First-principles data

Task: estimate the HSE06 on r²SCAN+rVV10 geometries result for a 3-monolayer-thick MoSe2 film stacked AbA/BcB/CbC from bottom to top (atomic planes listed from the bottom, A/B/C for anions and a/b/c for cations) (remark: not checked against measurements).
Answer: Γ-point valence band edge referenced to the upper vacuum level -5.494 eV, projected weight of the highest-energy valence band state on layer 1 from the bottom 18 %, projected weight of the highest-energy valence band state on layer 2 from the bottom 60 %, projected weight of the highest-energy valence band state on layer 3 from the bottom 22 %, vacuum-aligned CBM at fractional position 0.56 along Γ→K (top-side vacuum reference) -3.878 eV and contribution of layer 1 from the bottom to the conduction band minimum 28 %

Task: estimate the HSE06 on r²SCAN+rVV10 geometries result for a bilayer of α-In2Se3-type Ga2S3 (fourfold side down) in AbBcA CaAbC stacking (atomic planes listed from the bottom, A/B/C for anions and a/b/c for cations) (remark: not checked against measurements).
Answer: vacuum-aligned VBM (top-side vacuum, at fractional distance 0.31 from Γ to M) -7.509 eV, projected weight of the highest-energy valence band state on layer 1 from the bottom 0.00 %, projected weight of the highest-energy valence band state on layer 2 from the bottom 100 %, conduction band edge at M with respect to the vacuum level above the slab -6.416 eV, contribution of layer 1 from the bottom to the conduction band minimum 99 % and contribution of layer 2 from the bottom to the conduction band minimum 1 %